At the r²SCAN level, Ba6Y3Cu9O20 (P-1, No. 2) shows a net spin moment of 0.0 μB/atom.
According to r2SCAN+U, LiFePuO6 (P42nm, No. 102) has a net spin moment of 0.6 μB/atom.
At the r²SCAN level, Tl2CrPu3O12 (C2/m) shows a net spin moment of 0.4 μB/atom.
According to r²SCAN, FePdAl2 (P4/mmm) has a net spin moment of 0.0 μB/atom.